{"formula": "low-density amorphous structure of InGaZnO4 at 5.53 grams per cubic centimetre", "case": "Ga atom (bonded to 5 O; 3.76 Å from the defect) at interstitial H (charge -1; as H on metal; nearest metals Zn at 1.6 Å, Zn at 1.7 Å, In at 3.2 Å, In at 3.4 Å and Zn at 3.4 Å)", "xc": "LAK on r2SCAN geometries", "remark": "such values missed their lab check; a learned potential made the glass; usually not the lowest form at this charge", "NQCC C_Q for Ga-71 [MHz]": -16.4}